With GGA-PBE, we obtain for TiNb3O8 (Immm) an electronic density of states near the Fermi level (within about 0.4 eV) of 0.429 states/eV per atom. With RPBE+U, we obtain for ReMoO6 (Cmmm) (remark: doubtful) an electronic density of states near the Fermi level (within about 0.4 eV) of 0.219 states/eV per atom.